Calculated properties

| Crystal | Space group | Case | Method | Result |
|---|---|---|---|---|
| orthorhombic Al4 Ta1 Ti1 (010) surface | Amm2, no. 38 | 9.7 Å film | DFT (PBEsol) | average nearest-neighbor distance 2.723 Å; separation of the film's two opposite outermost atomic planes 8.065 Å; minimum distance between any two atoms 2.662 Å |
| monoclinic Ni3 Pt1 (100) surface | C2/m, no. 12 | 8.5 Å film | DFT (PBE) | average nearest-neighbor distance 2.514 Å; separation of the film's two opposite outermost atomic planes 6.443 Å; minimum distance between any two atoms 2.490 Å |
| monoclinic Ag2 Ni5 (100) surface | C2/m, no. 12 | 5.1 Å film | DFT (PBE) | average nearest-neighbor distance 2.458 Å; separation of the film's two opposite outermost atomic planes 3.692 Å; minimum distance between any two atoms 2.363 Å |
| monoclinic Ge4 S1 Sn1 Te4 (010) surface | Cm, no. 8 | 8.4 Å film | DFT (PBE) | average nearest-neighbor distance 2.712 Å; separation of the film's two opposite outermost atomic planes 6.723 Å; minimum distance between any two atoms 2.398 Å |
| cubic As3 Ga4 Sb1 | P-43m, no. 215 | - | DFT-LDA | average nearest-neighbor distance 2.467 Å; cell length a 5.728 Å; average distance from Sb to its 4 nearest neighbors 2.564 Å; average distance from As to its 4 nearest neighbors 2.453 Å |
| Ga3SbAs2 | P3m1 | (11-20) surface, 6.3 Å film | DFT (PBE) | average nearest-neighbor distance 2.513 Å; separation of the film's two opposite outermost atomic planes 4.980 Å; minimum distance between any two atoms 2.460 Å |
| ilmenite CdSnO3 | R-3 | (11-20) surface, 8.2 Å film | DFT (PBEsol) | average nearest-neighbor distance 2.064 Å; separation of the film's two opposite outermost atomic planes 7.364 Å; minimum distance between any two atoms 1.989 Å |
| InGaPAs | Pmn21 | (100) surface, 6.2 Å film | DFT (PBE) | average nearest-neighbor distance 2.441 Å; separation of the film's two opposite outermost atomic planes 4.626 Å; minimum distance between any two atoms 2.337 Å |
| Pt2 S3 Te1 | - | 2D sheet | DFT (PBE) | average nearest-neighbor distance 2.448 Å; out-of-plane distance between the outermost atoms 3.348 Å; cell length a 7.312 Å; average distance from Te to its 3 nearest neighbors 2.694 Å; average distance from S to its 3 nearest neighbors 2.405 Å |
| monoclinic Nb1 S6 W2 | Cm, no. 8 | 2D sheet, 2 layers | PBE+D3(BJ) | average nearest-neighbor distance 2.412 Å; out-of-plane distance between the outermost atoms 9.086 Å; mean spacing of neighbouring layers 5.923 Å |
| ScNbC2 | R-3m | (11-20) surface, 9.6 Å film | DFT (PBE) | average nearest-neighbor distance 2.132 Å; separation of the film's two opposite outermost atomic planes 7.941 Å; minimum distance between any two atoms 2.043 Å |
| rhombohedral Cd1 Hg1 Te2 (11-20) surface | R3m, no. 160 | 9.4 Å film | DFT (PBE) | average nearest-neighbor distance 2.814 Å; separation of the film's two opposite outermost atomic planes 7.578 Å; minimum distance between any two atoms 2.806 Å |
| AgReO4 | I41/a | (001) surface, 11.3 Å film | DFT (r2SCAN) | average nearest-neighbor distance 1.876 Å; separation of the film's two opposite outermost atomic planes 10.74 Å; minimum distance between any two atoms 1.734 Å |
| WTiSi2 | P-6m2 | (010) surface, 7.4 Å film | DFT (PBE) | average nearest-neighbor distance 2.540 Å; separation of the film's two opposite outermost atomic planes 5.849 Å; minimum distance between any two atoms 2.497 Å |
| orthorhombic Ir1 Nb1 Si1 (100) surface | Pnma, no. 62 | 9.6 Å film | DFT (PBEsol) | average nearest-neighbor distance 2.466 Å; separation of the film's two opposite outermost atomic planes 9.251 Å; minimum distance between any two atoms 2.353 Å |
| trigonal C2 Ge1 Si2 Sn1 (11-20) surface | P3m1, no. 156 | 5.3 Å film | DFT (PBE) | average nearest-neighbor distance 1.981 Å; separation of the film's two opposite outermost atomic planes 4.889 Å; minimum distance between any two atoms 1.668 Å |